Calculated properties

- polar orthorhombic (Pca21) ZrO2 with Al on 3.12% of the cation sites and F on 1.56% of the anion sites, stress-free, one quasi-random Zr31AlO63F cell, lowest unconstrained path found for polarization reversal in 32 formula units: r2SCAN+rVV10 cell volume per cation at the saddle point 33.88 Å³, computed VBM–CBM gap (at the transition state) 4.59 eV
- MoCl4 adsorbed on the Si-terminated (10-11) surface of hexagonal MoSi2: RPBE//rev-vdW-DF2 (remark: the same calculation in rev-vdW-DF2 missed its lab check on binding energies; the surface itself rearranges; some starts fell apart, so it may be short-lived) harmonic free energy of adsorption at 10 Pa and 200 °C 0.67 eV, harmonic free energy of adsorption at 10 Pa and 300 °C 0.95 eV, harmonic free energy of adsorption at 10 Pa and 400 °C 1.24 eV
- zinc-blende indium phosphide, complex of a H interstitial defect and a H interstitial defect, ground-state configuration in each charge state: DFT-r2SCAN defect relaxation volume for q = 0 5.8 Å³, biaxial strain coefficient of the defect formation energy ((001) plane, tensile positive), lowest value over all orientations, charge state 0 -34 meV/%, maximum dE_f/dε over defect orientations for biaxial tensile strain in the (001) plane, charge state 0 -17 meV/%, dE_f/dε for uniaxial stress ∥ [110] (ε > 0 in tension, q = 0, min. over orientations) -17 meV/%, highest slope of formation energy vs. tensile strain among defect orientations, uniaxial stress along [110], charge 0 -8 meV/%
- C (carbon) (Fd-3m), Zr on a lattice site, charge state q = 0: r2SCAN + T-matrix and Boltzmann transport (remark: this method missed its lab check) defect concentration for a 10% reduction in lattice thermal conductivity at 300 K 1e+18 cm⁻³, defect concentration for a 50% reduction in lattice thermal conductivity at 300 K 1.4e+19 cm⁻³
- the product complex of the gas-phase ligand exchange InCl3 + Al(C2H5)3 → In(C2H5)Cl2 + Al(C2H5)2Cl, singlet: ωB97X-D3(BJ) Al–Cl distance (bond formed in the reaction) 2.30 angstrom, bond order (Mayer) of the Al–Cl bond formed on going from reactants to products 0.67
- the transition state of the gas-phase protolysis SiH2Cl2 + HN(CH3)2 → SiHCl2N(CH3)2 + H2, singlet path: ωB97X-D3(BJ) absolute frequency of the imaginary mode 1498 1/cm, r_Si–H (extra reactant–reactant bond) 1.88 angstrom, order of the additional silicon-hydrogen bond between the two reacting species from Mayer analysis 0.20, sum of Hirshfeld charges on the atoms of the first reactant -0.18 e
- the gas-phase dissociative ionization e⁻ + SiF3(StBu) → SiF3 + StBu⁺ (rearranged) + 2 e⁻: ωB97M-V//ωB97X-D3(BJ) (remark: not checked against measurements) 0 K thermochemical limit for the reaction 10.45 eV
- gaseous WCl2Br2⁻, anion of: dibromodichlorotungsten: ωB97M-V//ωB97X-D3(BJ) spin multiplicity of the ground state 4